First-principles data

Within r2SCAN + Boltzmann transport, tetragonal LaOs$_2$Si$_2$ (I4/mmm) (remark: this method missed its lab check) is found to have an electrical resistivity due to phonon scattering at 295 K, current along a of 27.0 μΩ cm, a ρ$_{ph}$ along the c axis at 295 K of 11.2 μΩ cm and a directionally averaged electron-phonon resistivity at 295 K of 18.4 μΩ cm.
L12 ZrRh$_3$ (Pm$\bar{3}$m) was studied in RPBE + Boltzmann transport (remark: the same calculation in r2SCAN missed its lab check), where its phonon-limited electrical resistivity at 295 K equals 13.6 μΩ cm, its phonon-limited electrical resistivity at 373 K equals 17.3 μΩ cm and its phonon-limited electrical resistivity at 673 K equals 31.0 μΩ cm.
CsCl-type HfRu was studied in r2SCAN + Boltzmann transport with electron-phonon scattering (remark: this method missed its lab check), where its phonon-limited electrical resistivity at 295 K equals 5.47 μΩ cm and its electron mean free path at 295 K, ρλ/ρ$_{ph}$ equals 42.2 nm.
Within RPBE + Boltzmann transport with electron-phonon scattering, ε-TiH$_2$ (I4/mmm) (remark: the same calculation in r2SCAN missed its lab check) is found to have an electrical resistivity due to phonon scattering at 295 K, current along a of 39.1 μΩ cm, a ρ$_{ph}$ along the c axis at 295 K of 39.0 μΩ cm, a phonon-limited resistivity 3/Tr(σ) at 295 K of 39.0 μΩ cm and an electron mean free path at 295 K, ρλ/ρ$_{ph}$ of 3.68 nm.
Within r2SCAN + Boltzmann transport with electron-phonon scattering, cubic SrBi$_3$ (Pm$\bar{3}$m) (remark: this method missed its lab check; without dispersion, so weakly bound layers or chains may lie too far apart) is found to have a phonon-limited electrical resistivity at 295 K of 39.7 μΩ cm and an electron mean free path at 295 K, ρλ/ρ$_{ph}$ of 3.27 nm.
Within r2SCAN + Boltzmann transport, C14 Laves phase LuOs$_2$ (remark: this method missed its lab check; the mean free path is too short for Boltzmann transport to be reliable) is found to have an electrical resistivity due to phonon scattering at 295 K, current along a of 116 μΩ cm, a ρ$_{ph}$ along the c axis at 295 K of 48.2 μΩ cm and a directionally averaged electron-phonon resistivity at 295 K of 78.9 μΩ cm.
hcp Hf was studied in PBEsol + Boltzmann transport with electron-phonon scattering, where its electrical resistivity due to phonon scattering at 295 K, current along a equals 30.0 μΩ cm, its ρ$_{ph}$ along the c axis at 295 K equals 27.2 μΩ cm, its phonon-limited resistivity 3/Tr(σ) at 295 K equals 29.0 μΩ cm and its electron mean free path at 295 K, ρλ/ρ$_{ph}$ equals 4.68 nm.
Within RPBE + Boltzmann transport with electron-phonon scattering, CdI2-type IrTe$_2$ (remark: the same calculation in r2SCAN missed its lab check; without dispersion, so weakly bound layers or chains may lie too far apart) is found to have an electrical resistivity due to phonon scattering at 295 K, current along a of 58.8 μΩ cm, a ρ$_{ph}$ along the c axis at 295 K of 131 μΩ cm, a phonon-limited resistivity 3/Tr(σ) at 295 K of 72.1 μΩ cm and an electron mean free path at 295 K, ρλ/ρ$_{ph}$ of 2.08 nm.